Computed values

HSE06 at r2SCAN's lattice predicts that Al on La's site next to a vacancy of La in hexagonal La2O3 (P-3m1) (charge -3, C1 but nearly Cs symmetry) has a mean distance from Al to 4 O neighbours (for the defect's Al) of 1.801 Å.